Simulation summary

When a polar Pca2_1 Hf0.5Zr0.5O2(111) slab between the (0001) faces of two ruthenium electrodes shorted together (6 cation planes thick, ordered alloy, hcp Ru strained to fit the film, abrupt single-domain model, polarization counted from cubic fluorite, polarized from bottom to top, with one added H atom just under cation plane 6 from the bottom (by its place in the cubic fluorite), one per 45 Å², neutral cell) is calculated with PBEsol on r2SCAN+rVV10 geometries (remark: not checked against measurements), the formation energy of the added H (relative to H2 at 0 K, uncorrected) is 0.36 eV.